DFT results

crystal  case  functional  remark  S 2p3/2 BE (vs. E_vac of the adsorbate-free surface, one-point calibration to experiment) [eV]
Ge(100)-2×1 surface saturated with H–Ge–Ge–SH dimers, all oriented the same way within a row  surface S atom (bonded to Ge, and to Si of the adsorbate; 0.1 Å above the adsorbate-free surface's top heavy atom) beside the adsorbed product of the step S-H* + SiH3(NiPr2) → S-SiH3* + HNiPr2, adsorbate coverage of 0.78 per nm²  PBEsol ΔSCF on r²SCAN+rVV10 geometries  its lab check passed, but had no case like this; the product may have lower forms  166.90